Relaxed structures from a DFT study of the reaction N-SiI3* + NH3 → N-SiI2(NH2)* + HI (co-reactant's ligand exchange; following N-H* + SiI4 → N-SiI3* + HI; the grafted Si is bonded to one NH of the surface) on β-Si3N4(0001) with 6.0 NH2 and 6.0 NH per nm²

They can include metastable forms, forms that only their symmetry keeps from distorting, and reference structures, such as a clean host or a free molecule. Many lattices were held, and may come from another functional. Learned potentials proposed many of the starting structures, and made any amorphous part.

A slab (46 H, 2 I, 70 N and 46 Si atoms), relaxed in r2SCAN+rVV10 with the first 60 atoms held:
164
Lattice="13.1581 0 0 -6.5791 11.3953 0 0 0 25" pbc="T T F"
H 10.907 0.976 6
H 6.859 1.361 6
H 1.971 1.461 6
H 4.328 4.775 6
H 0.28 5.159 6
H 8.55 5.26 6
H -2.251 8.573 6
H 6.859 8.958 6
H 1.971 9.058 6
H 4.546 1.866 6.36
H -0.657 2.727 6.36
H 9.268 3.005 6.359
H -2.033 5.664 6.36
H 5.922 6.525 6.36
H 2.69 6.803 6.359
H 4.546 9.463 6.36
H -0.657 10.323 6.36
H -3.89 10.602 6.359
N 8.772 0 7.197
Si 10.487 0.212 7.197
Si 7.731 1.378 7.197
Si 1.52 2.207 7.197
N -0.203 2.392 7.197
N 4.609 2.426 7.197
N 8.752 2.779 7.197
N 2.193 3.798 7.197
Si 3.908 4.011 7.197
Si 1.152 5.177 7.197
Si 8.099 6.006 7.197
N -1.97 6.225 7.197
N 6.376 6.19 7.197
N 2.173 6.577 7.197
N -4.386 7.597 7.197
Si -2.672 7.809 7.197
Si 7.731 8.975 7.197
Si 1.52 9.804 7.197
N -0.203 9.989 7.197
N 4.609 10.023 7.197
N -4.406 10.375 7.197
N 4.386 0 8.649
N 10.985 1.02 8.649
N 1.97 1.372 8.649
N 6.782 1.406 8.649
Si 5.059 1.591 8.649
Si -1.152 2.42 8.649
Si 9.251 3.586 8.649
N -2.193 3.798 8.649
N 4.406 4.818 8.649
N 0.203 5.205 8.649
N 8.549 5.171 8.649
Si -1.52 5.39 8.649
Si 5.427 6.218 8.649
Si 2.672 7.384 8.649
N 4.386 7.597 8.649
N -2.173 8.617 8.649
N 1.97 8.969 8.649
N 6.782 9.003 8.649
Si 5.059 9.188 8.649
Si -1.152 10.017 8.649
Si -3.908 11.183 8.649
Si 10.493 0.2 10.101
Si 7.739 1.388 10.098
Si 1.503 2.21 10.101
N -0.222 2.394 10.096
N 4.617 2.414 10.093
N 8.759 2.792 10.097
N 2.192 3.8 10.129
Si 3.913 3.999 10.101
Si 1.158 5.189 10.103
Si 8.085 6.004 10.103
N -1.962 6.212 10.096
N 6.36 6.188 10.094
N 2.182 6.59 10.095
N 8.77 7.595 10.127
Si -2.668 7.797 10.101
Si 7.738 8.986 10.1
Si 1.511 9.804 10.099
N -0.217 9.99 10.099
N 4.618 10.009 10.096
N -4.402 10.39 10.093
N 2.194 11.394 10.12
N 6.793 1.408 11.546
Si -1.176 10.009 11.547
N 4.377 0.004 11.64
N 10.988 1.002 11.554
N 1.948 1.381 11.555
Si 5.076 1.588 11.553
Si -1.165 2.406 11.561
Si 9.239 3.599 11.565
N 4.409 4.802 11.555
N 0.215 5.222 11.559
N 8.532 5.176 11.558
Si -1.506 5.384 11.558
Si 5.42 6.202 11.556
Si 2.674 7.398 11.553
N 4.391 7.594 11.65
N -2.184 8.606 11.554
N 1.965 8.974 11.554
N 6.797 9.017 11.554
Si 5.078 9.183 11.555
Si -3.919 11.205 11.551
N 10.96 3.797 11.655
N -0.16 2.415 12.942
N 4.563 2.453 12.933
N 6.424 6.214 12.939
N -2.005 6.259 12.939
N -0.163 10.001 12.92
N 4.568 10.053 12.935
N -4.411 10.33 12.933
Si 10.475 0.229 13.02
Si 7.719 1.357 13.015
Si 1.535 2.212 13.02
N 8.731 2.731 12.952
Si 3.899 4.022 13.018
Si 1.141 5.161 13.024
Si 8.119 6.008 13.023
N 2.187 6.526 12.95
Si -2.687 7.82 13.015
Si 7.722 8.965 13.018
Si 1.527 9.821 13.002
N 2.188 11.389 13.131
N 2.194 3.802 13.176
N -4.39 7.603 13.171
H 4.16 1.828 13.631
H 9.491 2.668 13.633
H -0.507 3.079 13.635
H -2.414 5.629 13.631
H 2.985 6.4 13.581
H 6.08 6.894 13.618
H -3.684 10.355 13.644
H 4.262 9.422 13.671
H -0.703 10.052 13.776
H 1.841 7.935 14.258
N 10.874 1.12 14.434
N 2.102 1.383 14.429
N 4.326 4.939 14.415
N 0.148 5.092 14.432
N 8.695 5.193 14.428
N -2.218 8.687 14.45
N 1.948 8.942 14.438
N 6.74 8.892 14.428
N 6.837 1.408 14.51
H 1.73 0.457 14.595
H 6.141 0.676 14.613
H 11.849 1.324 14.606
H 6.336 2.284 14.626
H 8.416 4.236 14.591
H 5.296 5.176 14.568
H -0.511 5.844 14.579
H 6.095 9.638 14.642
H -1.3 8.48 14.828
H -2.885 8.574 15.205
H 10.402 0.775 15.266
H 2.06 1.942 15.272
H 3.859 4.686 15.275
H 0.654 4.894 15.286
H 8.695 5.736 15.281
H 7.177 8.533 15.265
H 8.058 0.272 15.757
Si 2.069 9.371 16.059
N 2.058 11.038 16.326
I 4.142 8.496 17.092
I 0.267 8.161 17.321
H 2.117 11.36 17.283

A slab (46 H, 2 I, 70 N and 46 Si atoms), relaxed in r2SCAN+rVV10 with the first 60 atoms held:
164
Lattice="13.1581 0 0 -6.5791 11.3953 0 0 0 25" pbc="T T F"
H 10.907 0.976 6
H 6.859 1.361 6
H 1.971 1.461 6
H 4.328 4.775 6
H 0.28 5.159 6
H 8.55 5.26 6
H -2.251 8.573 6
H 6.859 8.958 6
H 1.971 9.058 6
H 4.546 1.866 6.36
H -0.657 2.727 6.36
H 9.268 3.005 6.359
H -2.033 5.664 6.36
H 5.922 6.525 6.36
H 2.69 6.803 6.359
H 4.546 9.463 6.36
H -0.657 10.323 6.36
H -3.89 10.602 6.359
N 8.772 0 7.197
Si 10.487 0.212 7.197
Si 7.731 1.378 7.197
Si 1.52 2.207 7.197
N -0.203 2.392 7.197
N 4.609 2.426 7.197
N 8.752 2.779 7.197
N 2.193 3.798 7.197
Si 3.908 4.011 7.197
Si 1.152 5.177 7.197
Si 8.099 6.006 7.197
N -1.97 6.225 7.197
N 6.376 6.19 7.197
N 2.173 6.577 7.197
N -4.386 7.597 7.197
Si -2.672 7.809 7.197
Si 7.731 8.975 7.197
Si 1.52 9.804 7.197
N -0.203 9.989 7.197
N 4.609 10.023 7.197
N -4.406 10.375 7.197
N 4.386 0 8.649
N 10.985 1.02 8.649
N 1.97 1.372 8.649
N 6.782 1.406 8.649
Si 5.059 1.591 8.649
Si -1.152 2.42 8.649
Si 9.251 3.586 8.649
N -2.193 3.798 8.649
N 4.406 4.818 8.649
N 0.203 5.205 8.649
N 8.549 5.171 8.649
Si -1.52 5.39 8.649
Si 5.427 6.218 8.649
Si 2.672 7.384 8.649
N 4.386 7.597 8.649
N -2.173 8.617 8.649
N 1.97 8.969 8.649
N 6.782 9.003 8.649
Si 5.059 9.188 8.649
Si -1.152 10.017 8.649
Si -3.908 11.183 8.649
Si 10.49 0.201 10.099
Si 7.737 1.384 10.102
Si 1.504 2.208 10.102
N -0.221 2.393 10.096
N 4.617 2.413 10.094
N 8.761 2.788 10.097
N 2.192 3.799 10.13
Si 3.914 3.997 10.101
Si 1.159 5.189 10.103
Si 8.087 6.011 10.099
N -1.96 6.213 10.095
N 6.361 6.189 10.094
N 2.183 6.591 10.095
N -4.385 7.6 10.125
Si -2.665 7.799 10.101
Si 7.739 8.989 10.101
Si 1.504 9.802 10.102
N -0.22 9.986 10.095
N 4.618 10.01 10.097
N -4.401 10.392 10.094
N 2.193 11.39 10.124
Si 9.247 3.609 11.549
N 4.381 0.001 11.642
N 10.981 1.007 11.551
N 1.95 1.379 11.556
N 6.794 1.406 11.552
Si 5.078 1.585 11.554
Si -1.165 2.408 11.558
N 4.41 4.799 11.555
N 0.22 5.226 11.56
N 8.543 5.187 11.553
Si -1.501 5.389 11.557
Si 5.416 6.202 11.554
Si 2.674 7.4 11.554
N 4.391 7.599 11.649
N -2.17 8.6 11.554
N 1.946 8.969 11.564
N 6.799 9.015 11.556
Si 5.082 9.186 11.556
Si -1.17 10.008 11.553
Si -3.916 11.202 11.556
N -2.192 3.803 11.651
N -0.157 2.424 12.938
N 4.579 2.449 12.939
N 8.715 2.745 12.922
N 6.421 6.211 12.936
N -2.01 6.259 12.937
N 2.202 6.518 12.949
N -0.169 10.024 12.936
N 4.574 10.061 12.936
N -4.408 10.327 12.938
Si 10.466 0.227 13.015
Si 7.708 1.37 13.029
Si 1.538 2.21 13.022
Si 3.905 4.014 13.021
Si 1.15 5.16 13.022
Si 8.114 6.015 13.013
Si -2.68 7.831 13.021
Si 7.726 8.963 13.023
Si 1.52 9.831 13.01
N 8.765 0.011 13.143
N 2.197 3.798 13.177
N -4.383 7.597 13.176
H 4.175 1.817 13.632
H -0.496 3.09 13.632
H 3.009 6.377 13.567
H 6.083 6.896 13.616
H -3.65 10.283 13.621
H -0.524 10.679 13.632
H -2.357 5.622 13.651
H 4.244 9.427 13.659
H 9.163 3.086 13.762
H 1.929 7.921 14.194
N 2.101 1.381 14.426
N 4.327 4.929 14.413
N 0.154 5.113 14.435
N -2.258 8.737 14.422
N 1.992 8.926 14.416
N 6.733 8.878 14.427
N 10.984 0.924 14.516
H 11.989 1.065 14.549
N 6.772 1.289 14.46
N 8.624 5.174 14.451
H 1.802 0.427 14.57
H 5.285 5.199 14.578
H -0.458 5.905 14.585
H -1.283 8.92 14.61
H 6.079 9.618 14.633
H 6.084 1.991 14.684
H 8.035 4.402 14.742
H 10.557 1.81 14.763
H 8.753 5.801 15.236
H 7.226 0.878 15.269
H 2.069 1.917 15.283
H 3.825 4.744 15.269
H 0.672 4.911 15.282
H -2.734 8.464 15.272
H 7.179 8.541 15.268
H 3.152 11.36 15.826
Si 2.122 9.274 16.054
N 2.384 10.92 16.352
I 3.912 7.785 16.959
H 2.395 11.21 17.321
I 0.124 8.665 17.394

A slab (46 H, 2 I, 70 N and 46 Si atoms), relaxed in r2SCAN+rVV10 with the first 60 atoms held:
164
Lattice="13.1581 0 0 -6.5791 11.3953 0 0 0 25" pbc="T T F"
H 10.907 0.976 6
H 6.859 1.361 6
H 1.971 1.461 6
H 4.328 4.775 6
H 0.28 5.159 6
H 8.55 5.26 6
H -2.251 8.573 6
H 6.859 8.958 6
H 1.971 9.058 6
H 4.546 1.866 6.36
H -0.657 2.727 6.36
H 9.268 3.005 6.359
H -2.033 5.664 6.36
H 5.922 6.525 6.36
H 2.69 6.803 6.359
H 4.546 9.463 6.36
H -0.657 10.323 6.36
H -3.89 10.602 6.359
N 8.772 0 7.197
Si 10.487 0.212 7.197
Si 7.731 1.378 7.197
Si 1.52 2.207 7.197
N -0.203 2.392 7.197
N 4.609 2.426 7.197
N 8.752 2.779 7.197
N 2.193 3.798 7.197
Si 3.908 4.011 7.197
Si 1.152 5.177 7.197
Si 8.099 6.006 7.197
N -1.97 6.225 7.197
N 6.376 6.19 7.197
N 2.173 6.577 7.197
N -4.386 7.597 7.197
Si -2.672 7.809 7.197
Si 7.731 8.975 7.197
Si 1.52 9.804 7.197
N -0.203 9.989 7.197
N 4.609 10.023 7.197
N -4.406 10.375 7.197
N 4.386 0 8.649
N 10.985 1.02 8.649
N 1.97 1.372 8.649
N 6.782 1.406 8.649
Si 5.059 1.591 8.649
Si -1.152 2.42 8.649
Si 9.251 3.586 8.649
N -2.193 3.798 8.649
N 4.406 4.818 8.649
N 0.203 5.205 8.649
N 8.549 5.171 8.649
Si -1.52 5.39 8.649
Si 5.427 6.218 8.649
Si 2.672 7.384 8.649
N 4.386 7.597 8.649
N -2.173 8.617 8.649
N 1.97 8.969 8.649
N 6.782 9.003 8.649
Si 5.059 9.188 8.649
Si -1.152 10.017 8.649
Si -3.908 11.183 8.649
Si 10.489 0.199 10.101
Si 7.737 1.389 10.103
Si 1.507 2.209 10.102
N -0.219 2.391 10.095
N 4.617 2.413 10.094
N 8.763 2.789 10.092
N 2.191 3.8 10.132
Si 3.913 3.998 10.101
Si 1.157 5.189 10.104
Si 8.087 6.007 10.101
N -1.96 6.211 10.096
N 6.361 6.188 10.093
N 2.181 6.59 10.091
N -4.384 7.598 10.13
Si -2.663 7.798 10.104
Si 7.74 8.988 10.102
Si 1.502 9.802 10.105
N -0.221 9.988 10.096
N 4.616 10.01 10.096
N -4.4 10.391 10.095
N 2.19 11.391 10.134
Si -1.169 2.402 11.549
Si 2.679 7.403 11.54
N 4.381 0.004 11.642
N 10.979 1 11.556
N 1.952 1.381 11.556
N 6.798 1.424 11.556
Si 5.078 1.588 11.555
Si 9.247 3.6 11.553
N -2.191 3.797 11.648
N 4.407 4.8 11.555
N 0.219 5.229 11.565
N 8.534 5.173 11.552
Si -1.504 5.385 11.559
Si 5.419 6.201 11.554
N 4.393 7.598 11.641
N -2.163 8.598 11.558
N 1.941 8.969 11.567
N 6.798 9.018 11.555
Si 5.081 9.186 11.555
Si -1.169 10.011 11.556
Si -3.915 11.201 11.557
N -0.154 2.404 12.924
N 4.564 2.455 12.933
N 8.759 2.723 12.931
N -2.024 6.244 12.945
N 6.423 6.212 12.935
N 2.215 6.507 12.929
N -0.168 10.045 12.937
N 4.558 10.052 12.934
N -4.409 10.326 12.939
Si 10.47 0.229 13.025
Si 7.717 1.372 13.029
Si 1.541 2.205 13.024
Si 3.9 4.021 13.023
Si 1.156 5.159 13.028
Si 8.117 6.006 13.015
Si -2.682 7.826 13.023
Si 7.726 8.96 13.021
Si 1.519 9.823 13.026
N 8.766 0.002 13.202
N 2.192 3.795 13.183
N 8.772 7.594 13.174
H 3.024 6.362 13.545
H 4.18 1.82 13.632
H 9.504 2.697 13.628
H -2.499 5.615 13.597
H 6.085 6.896 13.614
H -3.649 10.277 13.621
H -0.516 10.718 13.622
H -0.609 2.887 13.69
H 4.232 9.421 13.662
H 1.929 7.848 14.004
N 10.931 1.126 14.432
N 6.72 1.329 14.422
N 2.082 1.383 14.434
N 4.321 4.943 14.41
N 8.686 5.172 14.419
N -2.253 8.732 14.421
N 1.96 8.829 14.368
N 6.727 8.873 14.422
N 0.276 5.293 14.512
H -0.583 5.832 14.453
H 1.798 0.427 14.592
H 11.925 1.157 14.621
H 6.068 2.079 14.593
H 8.358 4.227 14.564
H 5.284 5.18 14.595
H -1.283 8.968 14.581
H 6.072 9.616 14.62
H 0.122 4.45 15.048
H 10.445 0.803 15.262
H 7.125 0.963 15.273
H 2.133 1.921 15.287
H 3.776 4.818 15.251
H 8.636 5.712 15.274
H -2.699 8.446 15.282
H 7.188 8.565 15.268
H 1.345 6.486 15.912
Si 1.995 8.742 16.039
N 1.937 7.109 16.472
I 4.047 9.677 17.083
I 0.177 10.093 17.099
H 1.981 6.836 17.442
